Simulation summary

Task: estimate the VASP (PBE, full mesh) result for 3 µm thick silicon with 2 × 10¹⁵ cm⁻³ background doping and Te–Al centers.
Answer: E − E_VBM of the first defect level 0.866 eV, position of the last level below the conduction band minimum (CBM) 0.288 eV and dark current density (log10) -20.0 A/cm²

Task: estimate the DFT code (PBE-D3) result for Mg₂(F₂-bdc)(bdc)(dabco).
Answer: −ΔE_ads(NF₃) 15.8 kJ mol⁻¹, density 0.726 g/cm³, maximum cavity diameter 9.21 Å and PLD 7.4 Å